KAg2AsO4 in I-42m was studied in DFT (r2SCAN), where its per-atom electron population of the occupied K(3p) states equals 6.0, its VBM-referenced center of mass of the occupied K 3p partial DOS equals -13.01 eV, its per-atom electron population of the occupied Ag(4d) states equals 9.9, its VBM-referenced center of mass of the occupied Ag 4d partial DOS equals -2.33 eV, its per-atom electron population of the occupied As(4s) states equals 0.5 and its VBM-referenced center of mass of the occupied As 4s partial DOS equals -9.54 eV.
Within DFT (r2SCAN), Cu2FeSiS4 in No. 121 is found to have a per-atom electron population of the occupied Cu(3d) states of 9.7, a VBM-referenced center of mass of the occupied Cu 3d partial DOS of -1.87 eV, a per-atom electron population of the occupied Fe(3d) states of 6.4, a VBM-referenced center of mass of the occupied Fe 3d partial DOS of -2.85 eV, a per-atom electron population of the occupied Si(3p) states of 2.2 and a per-atom electron population of the occupied S(3p) states of 4.8.
C8H6AgF6N4P in No. 43 was studied in r2SCAN+rVV10, where its per-atom electron population of the occupied Ag(4d) states equals 9.8, its VBM-referenced center of mass of the occupied Ag 4d partial DOS equals -1.61 eV, its per-atom electron population of the occupied C(2p) states equals 2.5, its VBM-referenced center of mass of the occupied C 2p partial DOS equals -5.85 eV, its per-atom electron population of the occupied P(3p) states equals 0.8 and its VBM-referenced center of mass of the occupied P 3p partial DOS equals -8.26 eV.
Cr(OH)F in No. 19 was studied in r2SCAN+U, where its per-atom electron population of the occupied Cr(3d) states equals 4.4, its VBM-referenced center of mass of the occupied Cr 3d partial DOS equals -1.73 eV, its per-atom electron population of the occupied O(2p) states equals 5.1, its VBM-referenced center of mass of the occupied O 2p partial DOS equals -6.03 eV, its per-atom electron population of the occupied H(1s) states equals 0.3 and its VBM-referenced center of mass of the occupied H 1s partial DOS equals -8.60 eV.
Within r2SCAN+U, InCrTaO6 in No. 102 is found to have a per-atom electron population of the occupied In(5s) states of 0.5, a VBM-referenced center of mass of the occupied In 5s partial DOS of -5.65 eV, a per-atom electron population of the occupied In(5p) states of 0.7, a VBM-referenced center of mass of the occupied In 5p partial DOS of -4.10 eV, a per-atom electron population of the occupied Cr(3d) states of 3.9 and a VBM-referenced center of mass of the occupied Cr 3d partial DOS of -3.09 eV.
RbBa2Os3O12 in No. 166 was studied in DFT (r2SCAN), where its per-atom electron population of the occupied O(2p) states equals 4.8 and its centroid of the occupied O 2p PDOS (EF = 0) equals -4.29 eV.
Within r2SCAN+rVV10, La5Bi3Br in No. 193 is found to have a per-atom electron population of the occupied Bi(6p) states of 3.5, a centroid of the occupied Bi 6p PDOS (EF = 0) of -2.52 eV, a per-atom electron population of the occupied Br(4p) states of 5.2 and a centroid of the occupied Br 4p PDOS (EF = 0) of -6.27 eV.
Within DFT (r2SCAN), Ru2ZrGa in No. 123 is found to have a per-atom electron population of the occupied Ru(4d) states of 7.4, a centroid of the occupied Ru 4d PDOS (EF = 0) of -2.08 eV, a per-atom electron population of the occupied Zr(4d) states of 2.8, a centroid of the occupied Zr 4d PDOS (EF = 0) of -2.54 eV, a per-atom electron population of the occupied Ga(4s) states of 1.1 and a centroid of the occupied Ga 4s PDOS (EF = 0) of -7.13 eV.
Within DFT (r2SCAN), CaYB12 in Fm-3m is found to have a per-atom electron population of the occupied Y(4d) states of 1.6, a centroid of the occupied Y 4d PDOS (EF = 0) of -4.44 eV, a per-atom electron population of the occupied B(2p) states of 2.5 and a centroid of the occupied B 2p PDOS (EF = 0) of -5.76 eV.
Sc2Ru3Si4 in No. 15 was studied in DFT (r2SCAN), where its per-atom electron population of the occupied Sc(3d) states equals 1.9, its centroid of the occupied Sc 3d PDOS (EF = 0) equals -2.43 eV, its per-atom electron population of the occupied Ru(4d) states equals 7.5, its centroid of the occupied Ru 4d PDOS (EF = 0) equals -2.93 eV, its per-atom electron population of the occupied Si(3p) states equals 2.8 and its centroid of the occupied Si 3p PDOS (EF = 0) equals -4.09 eV.
Ca2Ag2Ga in No. 12 was studied in DFT (r2SCAN), where its per-atom electron population of the occupied Ag(4d) states equals 9.8, its centroid of the occupied Ag 4d PDOS (EF = 0) equals -5.15 eV, its per-atom electron population of the occupied Ga(4s) states equals 1.6, its centroid of the occupied Ga 4s PDOS (EF = 0) equals -6.16 eV, its per-atom electron population of the occupied Ga(4p) states equals 3.0 and its centroid of the occupied Ga 4p PDOS (EF = 0) equals -2.09 eV.
FeNi3As2 in No. 2 was studied in DFT (r2SCAN), where its per-atom electron population of the occupied As(4p) states equals 3.8 and its centroid of the occupied As 4p PDOS (EF = 0) equals -5.06 eV.
Rb2Cu2ScS4 in No. 12 was studied in DFT (r2SCAN), where its per-atom electron population of the occupied Rb(4p) states equals 6.0, its centroid of the occupied Rb 4p PDOS (EF = 0) equals -11.09 eV, its per-atom electron population of the occupied Cu(3d) states equals 9.6, its centroid of the occupied Cu 3d PDOS (EF = 0) equals -2.19 eV, its per-atom electron population of the occupied Sc(3d) states equals 1.6 and its per-atom electron population of the occupied S(3p) states equals 5.0.
BaPtZnSn2 in No. 129 was studied in DFT (r2SCAN), where its per-atom electron population of the occupied Ba(5p) states equals 6.0, its centroid of the occupied Ba 5p PDOS (EF = 0) equals -13.54 eV, its per-atom electron population of the occupied Pt(5d) states equals 9.1, its centroid of the occupied Pt 5d PDOS (EF = 0) equals -3.43 eV, its per-atom electron population of the occupied Zn(3d) states equals 10 and its centroid of the occupied Zn 3d PDOS (EF = 0) equals -7.42 eV.
Within DFT (r2SCAN), CaAg(CO3)2 in No. 15 is found to have a per-atom electron population of the occupied Ag(4d) states of 9.5, a VBM-referenced center of mass of the occupied Ag 4d partial DOS of -2.58 eV, a per-atom electron population of the occupied C(2p) states of 1.4, a VBM-referenced center of mass of the occupied C 2p partial DOS of -6.55 eV, a per-atom electron population of the occupied O(2p) states of 4.8 and a VBM-referenced center of mass of the occupied O 2p partial DOS of -3.76 eV.
Within r2SCAN+rVV10, Cs2BaCdBi2 in No. 26 is found to have a per-atom electron population of the occupied Cs(5p) states of 6.0, a VBM-referenced center of mass of the occupied Cs 5p partial DOS of -10.04 eV, a per-atom electron population of the occupied Ba(5p) states of 6.0, a VBM-referenced center of mass of the occupied Ba 5p partial DOS of -13.55 eV, a per-atom electron population of the occupied Cd(4d) states of 10 and a VBM-referenced center of mass of the occupied Cd 4d partial DOS of -8.59 eV.
Within DFT (r2SCAN), RbSc5S8 in No. 12 is found to have a per-atom electron population of the occupied Rb(4p) states of 6.0, a VBM-referenced center of mass of the occupied Rb 4p partial DOS of -10.47 eV, a per-atom electron population of the occupied Sc(3d) states of 1.6, a per-atom electron population of the occupied S(3p) states of 4.8 and a VBM-referenced center of mass of the occupied S 3p partial DOS of -2.00 eV.
La10C4I15 in No. 2 was studied in r2SCAN+rVV10, where its per-atom electron population of the occupied La(5d) states equals 2.0, its per-atom electron population of the occupied La(4f) states equals 0.2, its centroid of the occupied La 4f PDOS (EF = 0) equals -3.01 eV, its per-atom electron population of the occupied C(2p) states equals 3.0, its per-atom electron population of the occupied I(5p) states equals 5.2 and its centroid of the occupied I 5p PDOS (EF = 0) equals -4.33 eV.
Within r2SCAN+rVV10, NH4AsO2 in No. 14 is found to have a per-atom electron population of the occupied As(4p) states of 1.8, a VBM-referenced center of mass of the occupied As 4p partial DOS of -3.62 eV, a per-atom electron population of the occupied O(2p) states of 5.0 and a VBM-referenced center of mass of the occupied O 2p partial DOS of -2.92 eV.
Ca3Mg7Au4 in No. 12 was studied in DFT (r2SCAN), where its per-atom electron population of the occupied Au(5d) states equals 9.8 and its centroid of the occupied Au 5d PDOS (EF = 0) equals -5.04 eV.
Ba2Ag2CuMgF14 in No. 2 was studied in r2SCAN+U, where its per-atom electron population of the occupied F(2p) states equals 5.7 and its VBM-referenced center of mass of the occupied F 2p partial DOS equals -2.51 eV.
Within r2SCAN+rVV10, C3H13CaO11P in No. 4 is found to have a per-atom electron population of the occupied O(2p) states of 4.9 and a VBM-referenced center of mass of the occupied O 2p partial DOS of -3.26 eV.
Within DFT (r2SCAN), Sc5Ag in No. 123 is found to have a per-atom electron population of the occupied Sc(3d) states of 1.9, a centroid of the occupied Sc 3d PDOS (EF = 0) of -0.94 eV, a per-atom electron population of the occupied Ag(4d) states of 9.7 and a centroid of the occupied Ag 4d PDOS (EF = 0) of -5.24 eV.
Mg4TaPd15 in No. 123 was studied in DFT (r2SCAN), where its per-atom electron population of the occupied Ta(5d) states equals 3.6, its centroid of the occupied Ta 5d PDOS (EF = 0) equals -3.38 eV, its per-atom electron population of the occupied Pd(4d) states equals 9.4 and its centroid of the occupied Pd 4d PDOS (EF = 0) equals -2.70 eV.